DFT results

crystal	case	functional	remark	result
hydrogenated amorphous silicon carbonitride (SiCN:H) with 39% H (modelled as Si36N22C28H54)	reaction Si-H + H2S → Si-SH + H2 of one molecule with one Si-H bond, at one 1.5 Å bond picked for a low transition state, with the attacked Si bonded to 2 H, 1 N and 1 C, and the leaving H to 1 Si	r2SCAN on r2SCAN+rVV10 geometries	the same calculation in r2SCAN+rVV10 missed its lab check on reaction energies; the glass is a bond-switching model	ΔEr (free gas + empty glass → reacted glass + free gaseous byproduct, < 0 if favorable) -0.37 eV
clean alpha-Al2O3 (1-102)	etch step HF(g) → F (on 1 Al) + H (on 1 O) (HF splitting its H-F bond, starting over Al and O), simulation cell of 1.22 nm²	r2SCAN+rVV10	not checked against measurements	energy of reaction (infinitely separated reactants to product) -2.26 eV
bare TiN(100)	reaction SiMe3Cl → SiMe3* + Cl* (dissociative adsorption), 1.16 nm² cell	r2SCAN+rVV10	not checked against measurements	E_rxn (product vs. separated reactants) -0.98 eV; E(product, best site found) − E(separated reactants) -1.43 eV
clean InN(0001)-2×2 with In adatoms	reaction H2O(g) → OH* + H* (dissociative adsorption; OH goes to the In rest atom and H to the In adatom) at an adatom and the nearest rest atom (bare In and bare In), 1.30 nm² cell	HSE06-D3(BJ)//r2SCAN+rVV10	not checked against measurements; its electronic state is in doubt	E_rxn (product vs. separated reactants) -1.57 eV
amorphous-phase HfO2	reaction Hf-O + HBr → Hf-Br + H-O of one molecule with one Hf-O bond, at one 2.17 Å bond chosen for a low-lying TS, where the attacked Hf has 7 O neighbors and the leaving O has 4 Hf, at 101°, 106° and 130° to the bond	rev-vdW-DF2 on r2SCAN+rVV10 geometries	the same calculation in r2SCAN+rVV10 missed its lab check on reaction energies; a learned potential made the glass; other bonds change too; the search is unsure in glasses with a metal; the molecule splits at another bond first; the attacked bond doesn't fully break	ΔrE relative to the infinitely separated molecule and glass, negative if exoergic 1.34 eV
step with initial state cyclo[C(CH3)(O)CHCHCHCH]* and final state CH3C(O)CHCHCHCH* on Ru (0001)	-	r2SCAN+rVV10//rev-vdW-DF2	not checked against measurements	energy change of the surface reaction, each species adsorbed on its own -0.69 eV
conversion of adsorbed RhCl(CO)2 and adsorbed hydrogen into adsorbed Rh(CO)2 and adsorbed HCl on Rh(111)	-	r2SCAN+rVV10//rev-vdW-DF2	this method puts whole depositions too far uphill; the slab's lower magnetic state isn't used	energy change of the surface reaction, each species adsorbed on its own 1.42 eV
CH3CHCH* dissociation to CH2CHCH* + H* on the NiSi(111) surface exposing both Ni and Si	-	rev-vdW-DF2	not checked against measurements	energy change of the surface reaction, each species adsorbed on its own 0.13 eV
conversion of adsorbed CH3CH2C(O)CHCCC and adsorbed oxygen into adsorbed CH3CHC(O)CHCCC and adsorbed OH on Ir(211)	-	optB88-vdW//rev-vdW-DF2	not checked against measurements	energy change of the surface reaction, each species adsorbed on its own -0.02 eV
elementary step *Al(N(CH3)2)Br2 → *Al(N(CH3)2)Br + *Br on Al3Sc(111) (Al/Sc-terminated)	-	r2SCAN+rVV10//rev-vdW-DF2	this method puts whole depositions too far uphill	energy change of the surface reaction, each species adsorbed on its own -0.19 eV
conversion of adsorbed C2H4 and adsorbed oxygen into adsorbed CH2CH and adsorbed OH on W(110)	-	optB88-vdW//rev-vdW-DF2	not checked against measurements	energy change of the surface reaction, each species adsorbed on its own 0.66 eV
the reaction C2H4* + O* → CH2CH* + OH* on Mo(110)	-	RPBE//rev-vdW-DF2	not checked against measurements	energy change of the surface reaction, each species adsorbed on its own 0.69 eV
reaction CNH2* → NH2* + C* on Si-terminated ZrSi2(021) (axes c < a < b)	-	rev-vdW-DF2	not checked against measurements	energy change of the surface reaction, each species adsorbed on its own -1.63 eV
hydrogen-covered germanium (001) 2×1 surface	reaction H* + H* → H2(g) (recombinative desorption) at the two atoms of one dimer (Ge-H and Sn-H), A = 2.56 nm² per surface cell	RPBE//r2SCAN+rVV10	not checked against measurements; the surface rearranged as it relaxed	reaction energy with products at infinite separation 0.49 eV; reaction energy with products still adsorbed 0.52 eV; energy needed to release the adsorbed product into the gas phase -0.03 eV
*CH3CHCH2 → *CH3CCH2 + *H over Co(0001)	-	r2SCAN+rVV10//rev-vdW-DF2	not checked against measurements	energy change of the surface reaction, each species adsorbed on its own 0.22 eV
surface reaction H2O* + Cl* → HCl* + OH* on the Si-terminated NiSi2(111) surface	-	RPBE//rev-vdW-DF2	not checked against measurements	energy change of the surface reaction, each species adsorbed on its own 0.11 eV
reaction Ni(Cp)* → Ni* + (Cp)* on Al/Ni-terminated NiAl(110) precovered with 12.8 Al per nm²	in-plane cell area 0.94 nm²	optB88-vdW//rev-vdW-DF2	this method puts whole depositions too far uphill; the surface itself rearranges	energy change of the surface reaction, each species adsorbed on its own -0.13 eV
methylated a-SiO2 representing SiOCH, with surface densities of 2.8 nm⁻² for Si-CH3 and 1.4 nm⁻² for OH	reaction O-H* + Si(nBu)(OH)3 → O-Si(nBu)(OH)2* + H2O (Si(nBu)(OH)3 = butyltrihydroxysilane), A = 1.45 nm² per cell	HSE06-D3(BJ)//r2SCAN+rVV10	not checked against measurements; one patch of a glass that a learned potential made; the slab may have a lower form	final-state energy with products adsorbed, relative to reactants at infinite separation -0.84 eV; ΔE, separated reactants → separated products -0.59 eV; E(separated products) − E(separated reactants), with the surface annealed -0.73 eV; energy cost of desorbing the volatile by-product 0.26 eV
Si(111) with every top Si atom bearing a single H	etch step (*Si)SiCl3 + HCl(g) → *SiH + SiCl4(g) (HCl breaking the last Si-Si back bond; once the site has reacted with 2 HCl), surface area of 1.15 nm² per cell	ωB97M-V//r2SCAN+rVV10 with a CCSD(T) cluster correction	not checked against measurements; other bonds change too	ΔE from separated reactants to adsorbed products, prior to desorption -0.79 eV
the reaction MoCp2* → Mo(cyclo[CCHCHCHCH])(Cp)* + H* on Si-terminated tetragonal MoSi2(112)	-	rev-vdW-DF2	this method puts whole depositions too far uphill	energy change of the surface reaction, each species adsorbed on its own -0.98 eV
decomposition of surface-bound SiBr2N(CH3)2 to surface-bound N(CH3)2 and SiBr2 on silicon-terminated tetragonal WSi2(112)	-	r2SCAN+rVV10//rev-vdW-DF2	not checked against measurements	energy change of the surface reaction, each species adsorbed on its own 0.12 eV
*CH2C(C)C → *CHC(C)C + *H over Ni(111)	-	r2SCAN+rVV10//rev-vdW-DF2	not checked against measurements	energy change of the surface reaction, each species adsorbed on its own 0.41 eV
the reaction Al(C2H5)3F* + TaF4* → Al(C2H5)2F* + Ta(C2H5)F4* on Al-terminated Al3Ta(110)	-	rev-vdW-DF2	this method puts whole depositions too far uphill	energy change of the surface reaction, each species adsorbed on its own -0.35 eV
the reaction AlH2(iPr-amd)* → AlH2* + iPr-amd* on Cu(111)	iPr-amd: N,N'-diisopropylacetamidinate	rev-vdW-DF2	this method puts whole depositions too far uphill	energy change of the surface reaction, each species adsorbed on its own 1.32 eV